r²SCAN gives Gd2B4O9 (P-1) a rigidity modulus of 87.0 GPa, a tensile modulus of 221 GPa, a Poisson ratio of 0.27, a ρ of 5.87 g/cm³, an incompressibility K of 154 GPa and a universal elastic anisotropy (A_U) of 0.55.
r2SCAN+rVV10 gives Ge2O3(SO4) (Pmn21) a rigidity modulus of 14.1 GPa, a tensile modulus of 35.7 GPa, a Poisson ratio of 0.27, a ρ of 3.42 g/cm³, an incompressibility K of 13.8 GPa and a universal elastic anisotropy (A_U) of 5.4.